DFT-LDA gives W substituting for Mo (site 1 of 3) in Mo3VS3Te5 (P1) (1 in 6) a density of states within about 0.4 eV of the Fermi energy of 0.352 states/eV per atom. GGA-PBEsol predicts that tin substituting for antimony in CuSbSe (P2_13, #198) (1 out of 8) has a density of states within about 0.4 eV of the Fermi energy of 0.406 states/eV per atom. vdW-DF-cx predicts that a neutral Au vacancy in Mg4Au2Ag3 (P-3m1) (36-atom cell) has a density of states within about 0.4 eV of the Fermi energy of 0.285 states/eV per atom. SG4 gives cadmium substituting for zinc in Hf3PtCu2Zn3 (P-62m, #189) (dopant: Cd, 16.7%) a density of states within about 0.4 eV of the Fermi energy of 0.688 states/eV per atom. r²SCAN predicts that TaRe3S4Te4 (R3m) has a density of states within about 0.4 eV of the Fermi energy of 0.398 states/eV per atom. HSE gives a neutral vacant aluminum site in Zn3Ga3Al (R-3, #148) (supercell size: 28 atoms) a density of states within about 0.4 eV of the Fermi energy of 0.267 states/eV per atom. r²SCAN+rVV10 predicts that niobium substituting for zirconium (site 1 of 2) in ZrNiSi (Imm2, #44) (1 out of 8) has a density of states within about 0.4 eV of the Fermi energy of 0.534 states/eV per atom. GGA-PBEsol predicts that gold substituting for lead (site 2 of 2) in Pb3Sn2HgSe6 (P-1, #2) (1 out of 9) has a density of states within about 0.4 eV of the Fermi energy of 0.248 states/eV per atom. HISS predicts that a neutral vacant germanium site (next to 6 Pd, 2 Ti and 1 W) in Ti2WPd3Ge3 (Amm2, #38) (supercell size: 36 atoms) has a density of states within about 0.4 eV of the Fermi energy of 0.429 states/eV per atom. GGA-PBEsol gives neutral ruthenium on the phosphorus site in Ru3P2 (P-3m1, #164) (supercell size: 30 atoms) a density of states within about 0.4 eV of the Fermi energy of 0.601 states/eV per atom. HSE gives neutral platinum on the zirconium site (15-fold site) in Zr5Rh2Pt (Fmmm, #69) (supercell size: 32 atoms) a density of states within about 0.4 eV of the Fermi energy of 0.713 states/eV per atom. OFR2 predicts that a neutral Ni vacancy (6-fold site) in PdNi5Se8 (I-4m2) (28-atom cell) has a density of states within about 0.4 eV of the Fermi energy of 0.635 states/eV per atom. BEEF-vdW predicts that a neutral hydrogen interstitial defect in MgLaPdSi2 (I-4m2, #119) (supercell size: 25 atoms) has a density of states within about 0.4 eV of the Fermi energy of 0.269 states/eV per atom. DFT-LDA predicts that MgIn2Bi (P4/mmm, #123) (remark: doubtful) has a density of states within about 0.4 eV of the Fermi energy of 0.437 states/eV per atom. r²SCAN gives a neutral vacant titanium site (site 5 of 6) in Ti2CN (P3m1, #156) (supercell size: 48 atoms) a density of states within about 0.4 eV of the Fermi energy of 0.230 states/eV per atom. GGA-PBEsol gives zinc substituting for platinum (next to 4 Mg and 8 Pt) in MgPt6Ga (P4/mmm, #123) (1 out of 24) a density of states within about 0.4 eV of the Fermi energy of 0.626 states/eV per atom. HSE gives a neutral H interstitial in Nb5Ge2Sb (I4/mcm) (32-atom cell) a density of states within about 0.4 eV of the Fermi energy of 0.449 states/eV per atom. DFT-LDA gives zinc substituting for tin in HfPd9Sn2 (P4/mmm, #123) (1 out of 4) a density of states within about 0.4 eV of the Fermi energy of 0.479 states/eV per atom. GGA-PBEsol gives gallium substituting for germanium in LaAg2SnGe (I4mm, #107) (1 out of 5) a density of states within about 0.4 eV of the Fermi energy of 0.298 states/eV per atom. r²SCAN+rVV10+SOC predicts that Hf2VRh5 (Pbam) has a density of states within about 0.4 eV of the Fermi energy of 0.652 states/eV per atom. AM05 gives Ge3SiC (Cm) a density of states within about 0.4 eV of the Fermi energy of 0.077 states/eV per atom. GGA-PBEsol gives antimony substituting for silicon in Co7Si (Fm-3m, #225) (1 out of 4) a density of states within about 0.4 eV of the Fermi energy of 1.316 states/eV per atom, a spin polarization near EF of -44.19 % and a largest atomic spin magnetic moment of 1.594 Bohr magnetons. mBEEF gives PdNi5Te3Se5 (Cm, #8) a density of states within about 0.4 eV of the Fermi energy of 0.564 states/eV per atom. vdW-DF predicts that hafnium substituting for scandium in YSc2N3 (P-3m1, #164) (1 out of 8) has a density of states within about 0.4 eV of the Fermi energy of 0.093 states/eV per atom. HSE gives Ti3Nb3Si4 (Amm2, #38) a density of states within about 0.4 eV of the Fermi energy of 0.264 states/eV per atom. r²SCAN predicts that Y5SiSe4 (I4/m, #87) has a density of states within about 0.4 eV of the Fermi energy of 0.402 states/eV per atom. HSE03 predicts that a neutral C interstitial in MgPt2Si2 (C2/m) (30-atom cell) has a density of states within about 0.4 eV of the Fermi energy of 0.223 states/eV per atom. r²SCAN gives Pd substituting for Zr in ZrB2 (P-3m1) (1 in 18) a density of states within about 0.4 eV of the Fermi energy of 0.157 states/eV per atom. GGA-PBEsol gives MgPd7As2Te2 (I4/mmm, #139) a density of states within about 0.4 eV of the Fermi energy of 0.405 states/eV per atom. rMS-RPBEl gives Nb3Ni (Pm-3n) a density of states within about 0.4 eV of the Fermi energy of 1.127 states/eV per atom. OFR2 predicts that manganese substituting for iridium in V6IrNi (Pm-3, #200) (1 out of 4) has a density of states within about 0.4 eV of the Fermi energy of 0.968 states/eV per atom. rev-vdW-DF2 predicts that neutral barium on the calcium site in ordered Ba0.875Ca0.125 (Fm-3m, #225) (supercell size: 32 atoms) has a density of states within about 0.4 eV of the Fermi energy of 1.559 states/eV per atom.